thortveitite-type Sc₂Ge₂O₇ in #12 by r2SCAN -> elongation of the equilibrium shape 1.111, flatness of the equilibrium shape 1.35, share of the equilibrium shape on its main form of face 42 %, mean surface energy of the equilibrium shape 1.11 J/m², formation energy of a 5 nm particle -2.645 eV per atom, sphericity of the equilibrium shape 0.90